Simulation summary

We ran HSE06 with spin–orbit coupling on holes in Sr2SiS4 (P21/m) and found that its absolute Seebeck coefficient S(T = 900 K) at doping level N = 1e+18 cm⁻³ is 730 μV/K, its absolute Seebeck coefficient S(T = 900 K) at doping level N = 1e+19 cm⁻³ is 532 μV/K, its absolute Seebeck coefficient S(T = 900 K) at doping level N = 1e+20 cm⁻³ is 335 μV/K and its absolute Seebeck coefficient S(T = 900 K) at doping level N = 1e+21 cm⁻³ is 153 μV/K.
We ran r²SCAN on Ti₄Pb₂O₉F₂ (C2/m) (at 300 K) and found that its 50% thermal conductivity accumulation frequency is 142 1/cm and its 90% thermal conductivity accumulation frequency is 421 1/cm.
When Bi₃SeS₃ (P2₁/m) is calculated with r2SCAN with spin–orbit coupling (remark: The undoped crystal's own electrons and holes change the coefficient by 10 μV/K or more up to 10²¹ per cm³ at 300 K, up to 10²¹ at 600 K and up to 10²¹ at 900 K, and the second set's often at heavier doping and lower temperature too. Those values, of which some even have their sign reversed, hang on the overlap, and on giving electrons and holes the same relaxation time. r2SCAN can close a real gap. HSE06 gives these bands no gap), the intrinsic carrier concentration at room temperature is 1.7e+21 cm^-3, the intrinsic carrier concentration at 600 K is 1.7e+21 cm^-3 and the intrinsic carrier concentration at 900 K is 1.8e+21 cm^-3.
In the lab, FeSi2 (Cmce) shows an electronic permittivity of 31.4. When β-FeSi₂ is calculated with r²SCAN, the dE_g/dT at room temperature is -0.37 meV/K, the zero-point renormalization of the band gap is -127 meV, the band gap renormalization at room temperature is -185 meV, the Eg(300 K) − Eg(0 K) is -58 meV and the average electronic dielectric constant is 21.00.